## NaBiHf₂O₆ (space group P4/mmm)
r²SCAN results
electron effective mass: 0.45 m0

## AuBiF₄ (space group Cmmm)
revTPSS results
electron effective mass: 0.66 m0

## ZnSn₃O₄ (space group P4mm), at p = 3 GPa
r2SCAN+rVV10 results
electron effective mass: 0.48 m0

## Li2TaAsO6 (space group R3), -1.2% biaxial strain in the (0001) plane
GGA-PBE results
electron effective mass: 0.74 m0

## HfSnS₃Se (space group P3m1), +2.4% [11̄00] uniaxial strain
GGA-PBE results
electron effective mass: 0.47 m0

## beta-Hg₂MoO₄, +1.6% [001] uniaxial strain
rev-vdW-DF2 results
remark: doubtful
electron effective mass: 1.36 m0

## Ag₂TeO₃ (space group Pma2)
revTPSS results
electron effective mass: 0.72 m0

## YIn₂N₃ (space group C2/c), -4.5% biaxial strain parallel to (001), zero out-of-plane strain
r²SCAN results
electron effective mass: 0.19 m0

## MgCdZn₂O₄ (space group P3m1), (0001) plane strained biaxially by -1%
GGA-PBE results
electron effective mass: 0.15 m0

## ScInGa₂S₆ (space group P3̄m1)
r²SCAN results
electron effective mass: 0.13 m0

## HfZrCl8 (space group P2)
GGA-PBE results
remark: doubtful
electron effective mass: 6.36 m0

## SrMgF₄ (space group Cmc2₁), (001) plane strained biaxially by -1%
GGA-PBE results
electron effective mass: 0.54 m0

## rutile TiO2 (space group P42/mnm)
r²SCAN results
remark: doubtful
electron effective mass: 0.88 m0
expt.: TiO2 (anatase, I41/amd): electron mass 1 m_e (approximate)

## Bi₅SbS₉, 2D slab
GGA-PBE results
electron effective mass: 0.16 m0

## M'-YTaO₄ (space group P2/c), +2% biaxial strain parallel to (010), zero out-of-plane strain
GGA-PBE results
remark: doubtful: the result may have an error that comes from the set-up or the analysis
electron effective mass: 2.02 m0

## Ge2SbAsTe5 (space group P3m1)
revPBE results
remark: doubtful: the gap is so narrow that the bands may be inverted
electron effective mass: 0.11 m0